Computed values

Within LDA, a neutral Se-on-Te antisite in a sheet of Ga2TeSe (36-atom cell, from the pure elements) (remark: doubtful: it includes the strain energy of another functional's geometry) is found to have a formation energy of -0.46 eV.